| compound | symmetry | system | functional | remark | result |
|---|---|---|---|---|---|
| rhombohedral MgCdZn2S4 (magnesium cadmium zinc sulfide) | R3m, rhombohedral | Ga_Zn (site 2 of 2), 1/8 substitution | PBE+D3(BJ) | doubtful: it includes the strain energy of another functional's geometry | energy of substitution 1.31 eV |
| monoclinic Nb3WO8 (niobium tungsten oxide) | C2/m, monoclinic | - | PBEsol | - | density of states within about 0.4 eV of the Fermi energy 0.446 states/eV per atom |